Calculated properties

Compound; Space group; Theory; Result; measured
rubidium tetrachlorocuprate (Rb₂CuCl₄); No. 64; PBE; "crystal density 2.95 g/cm^3; energy relative to the most stable decomposition products 7 meV/atom; E_coh per atom 2.93 eV per atom"; -
Sc3WO6; Ia-3; r2SCAN; "crystal density 5.77 g/cm^3; energy relative to the most stable decomposition products 184 meV/atom; E_coh per atom 6.91 eV per atom"; -
K₅AgBi₂; No. 194; r2SCAN; "crystal density 3.55 g/cm^3; energy relative to the most stable decomposition products 10 meV/atom; E_coh per atom 1.92 eV per atom"; -
LiCuVF₇; No. 5; r2SCAN+U; "crystal density 3.83 g/cm^3; energy relative to the most stable decomposition products 41 meV/atom"; -
Lu₂Rh₃Ge; No. 63; r2SCAN; "crystal density 11.87 g/cm^3; energy relative to the most stable decomposition products 27 meV/atom; E_coh per atom 5.74 eV per atom; density of states at the Fermi level 0.56 per eV per atom"; -
TlAuSe2; P4/mbm; HSEsol; "crystal density 8.73 g/cm^3; energy relative to the most stable decomposition products 2 meV/atom"; -
cerium disilicide (CeSi₂); No. 191; BEEF-vdW; "crystal density 5.48 g/cm^3; density of states at the Fermi level 1.18 per eV per atom"; CeSi2 (body-centred tetragonal, I41/amd): density 5.31 g/cm³
SrLaCu₂O₄; No. 121; PBE; "crystal density 6.34 g/cm^3; energy relative to the most stable decomposition products 76 meV/atom; E_coh per atom 5.11 eV per atom; density of states at the Fermi level 0.17 per eV per atom"; -